[Au(C3H3O4)(OH)]- (solvent: water), linear, singlet, ligand bound by 1 carboxyl O, protonated at carboxyl O; ligand, in any protonation state: malonate by B3LYP-D4/C-PCM with no outer waters -> Au–O_carboxyl bond distance 2.060 Å, bond distance between gold and the hydroxyl oxygen 2.006 Å
[Au(C3H3O4)(OH)(H2O)2]⁺ in aqueous solution, square planar, singlet, ligand bound by 1 carboxyl O, protonated at carboxyl O; ligand, in any protonation state: malonate by B3LYP-D4/C-PCM with no outer waters -> Au–O_carboxyl bond distance 1.974 Å, bond distance between gold and the hydroxyl oxygen 1.947 Å, shortest gold–water bond length 2.062 Å, longest Au–water bond distance 2.077 Å